Computed values

When an indium-for-gallium substitution neighboring a vacancy on the oxygen sublattice in beta-gallium sesquioxide (charge +1, spin 1/2, on the Ga site with 4 O at a mean 1.84 Å and the O site with 3 Ga at a mean 1.91 Å, about Cs symmetry, nucleus: Ga with 4 O at 1.82 to 1.92 Å, 5.6 Å from the atom with the most spin) is calculated with DD-PBE0 on HSE06 geometries (remark: this charge is never the stable one; the isotropic part lacks core polarization), the ⁶⁹Ga isotropic hyperfine coupling is 26.3 MHz and the axial hyperfine coupling constant b of ⁶⁹Ga (with A∥ = a + 2b) is 0.90 MHz.

When Ca on Ga's site next to P on N's site in wurtzite GaN (P63mc) (charge 0, spin 1/2, about C3v symmetry, nucleus: Ga with 4 N at 1.94 to 1.95 Å, 4.48 Å from the atom with the most spin, mean of 6 alike) is calculated with PBEsol on HSE06 geometries (remark: the isotropic part lacks core polarization), the ⁶⁹Ga isotropic hyperfine coupling is -6.46 MHz and the axial hyperfine coupling constant b of ⁶⁹Ga (with A∥ = a + 2b) is 1.31 MHz.